DFT results

surface reaction cyclo[C(CHCH2)CHCH(O)CHCHCH](ads) → cyclo[C(CCH2)CHCH(O)CHCHCH](ads) + H(ads) on Mo(111) | rev-vdW-DF2 (remark: this method missed its lab check) | forward barrier Ea,fwd, referenced to the adsorbed reactant: 0.79 eV
free pair of neutral ruthenium and bismuth atoms, lowest electronic state found, relative to the separate atoms | scalar-relativistic ωB97M-V (remark: not checked against measurements; lacks spin-orbit coupling, which matters here) | potential energy of interaction with the atoms 2 Å apart: 1.615 eV | potential energy of interaction with the atoms 2.2 Å apart: -0.873 eV | potential energy of interaction with the atoms 2.4 Å apart: -1.700 eV
amorphous HfO2 with 6.7 OH per nm², band of the bend of OH bonded to two Hf (the highest in wavenumber of 5 such; one mode per cell), 1.2 nm² cell | rev-vdW-DF2 (remark: such values missed their lab check in r2SCAN+rVV10; one small patch, and a learned potential made the glass) | harmonic vibrational frequency: 1281 cm-1
gaseous RhCp(NMe3)⁻, doublet, anion of: (cyclopentadienyl)(trimethylamine)rhodium | r²SCAN-D4//ωB97X-D3(BJ) (remark: a ground state's spin is unsure; the ion is at best metastable) | change in electronic energy from doublet to quartet: 0.36 eV
dissociative electron attachment to gas-phase SiHBr2 yielding Br⁻ and SiHBr | B2GP-PLYP-D3(BJ)//ωB97X-D3(BJ) (remark: not checked against measurements) | 0 K thermochemical threshold energy: -0.55 eV
amorphous In-Ga-Zn oxide (In:Ga:Zn = 2:2:1), O atom (bonded to 2 In and 1 Ga at 1.90 to 2.11 Å), defect-free, quenched sample 4 | r²SCAN (remark: such values missed their lab check; a learned potential made the glass) | ¹⁷O quadrupolar coupling constant C_Q: 4.97 MHz | ηQ: 0.51
La dopant on the Hf site at the 180° (010) domain wall in orthorhombic Pca2_1 Hf0.5Zr0.5O2, with the tetragonal pattern kept and the polar layers in register, cations ordered in planes that alternate along c, at +1% biaxial strain across the polar axis, charge -1, defect at (0, 0, 0) of the non-polar parent's cell, one defect per 53 Å² of wall, wall moving with oxygen staying in its cation tetrahedron | r²SCAN on r²SCAN+rVV10 geometries (remark: not checked against measurements) | DW migration barrier, defect-free, same wall area: 0.203 eV
one Zr atom on suspended single-layer 1H-NbS2 with two vertically aligned S vacancies, one per face, at the transition state for passing through | rev-vdW-DF2 | atom-to-midplane distance of the sheet: 0.55 angstrom | Bader charge of Zr: 1.41 e | Zr magnetic moment (Hirshfeld): 0.00 μ_B | N↑ − N↓: 0 μ_B | d_min(Zr–S): 2.49 angstrom | d_min(Zr–Nb): 2.75 angstrom
gaseous Sc(SH)3⁺, doublet, cation of: tris(sulfanyl)scandium | ωB97X-D3(BJ) | E_ZPE: 0.744 eV | lowest harmonic vibrational wavenumber: 81 cm-1 | highest harmonic vibrational frequency: 2722 cm-1
free pair of neutral hydrogen and oxygen atoms, lowest electronic state found, classical scattering by the repulsive part of the potential, by centre-of-mass energy | scalar-relativistic Hartree-Fock (remark: not checked against measurements) | σm at 100 eV: 0.379 Å² | σm at 300 eV: 0.152 Å² | σm at 1000 eV: 0.0383 Å²
α-alumina (R-3c), vacancy-C pair (VO–CO), charge +1, spin 1/2, about C1 symmetry, nucleus: O with 4 Al at 1.86 to 1.98 Å, 2.79 Å from the atom with the most spin | r²SCAN on HSE06 geometries (remark: in a test radical the isotropic part was over 25% off the all-electron value) | isotropic ¹⁷O HFCC: -24.8 MHz | electron–nuclear dipolar coupling constant T for ¹⁷O (A∥ = A_iso + 2T): -5.49 MHz
clean Co(0001), O atom (in C5MoO5; bonded to C, and to Co of the surface; one of 2 alike) of reacted Mo(CO)6 (split into C5MoO5 (on Co) and CO (on Co)), coverage 1.19 per nm² | r²SCAN ΔSCF on r²SCAN+rVV10 geometries (remark: its lab check passed, but had no case like this; other products may be lower) | O 1s binding energy (referenced to the Fermi level, calibrated to one measured line): 531.09 eV